Q: What does HSE06 hybrid DFT give for Ba2Rb2PI3 in R-3m?
A: The computed band gap is 2.19 eV.